Formula  Space group  Method  Magnetization M [Bohr magnetons per atom]
tetragonal NaInBr2  P4/mmm  r2SCAN+rVV10  0.00
orthorhombic RbH2I2Br  Imm2  r2SCAN+rVV10  0.00